First-principles data

Formula, System, Theory, Remark, Result
Ru(dmbd)(CO)3 adsorbed on Ru(0001) precovered with 7.5 CO per nm², "1.59 nm² cell, dmbd: 2,3-dimethylbutadiene", optB88-vdW//rev-vdW-DF2, the same calculation in rev-vdW-DF2 missed its lab check on clean surfaces, adsorption energy (negative if bound) -3.10 eV
in-plane Cl diffusion along the coincidence interface between Rh(111) and Si-terminated 3C-SiC(111), "near-coincidence 4:3 cell, rotated through 30°, SiC layer under 0.7% and 0.7% in-plane strain", PBEsol, the same calculation in r2SCAN missed its lab check; an idealized interface, migration barrier of the pair of substitutional Cl and a vacancy on Rh sites (along [-101]) 2.40 eV; migration barrier of the pair of substitutional Cl and a vacancy on Rh sites (along [1-21]) 2.40 eV
amorphous 1:4:1 indium-gallium-zinc oxide, "Ga atom (neighbours O at 1.88, 1.90, 1.94 and 2.34 Å; nearest metal Zn at 2.84 Å; 1.65 Å from the defect) with the most spin in its sphere at an O vacancy (charge +1; the missing O was bonded to 2 Ga and 1 Zn; nearest metals Ga at 1.7 Å, Zn at 1.7 Å, Ga at 2.9 Å, Ga at 3.1 Å and Ga at 3.3 Å)", r2SCAN, a learned potential made the glass; this form is never the stable one in HSE06, net s spin on the atom (in its PAW sphere) 0.122 electrons; net p spin on the atom (in its PAW sphere) 0.091 electrons; net d spin on the atom (in its PAW sphere) 0.004 electrons
rhenium adatom on a free-standing trigonal-prismatic (2H) WSe2 monolayer, -, r2SCAN+rVV10, -, most stable charge with Fermi level in mid gap 0.00 e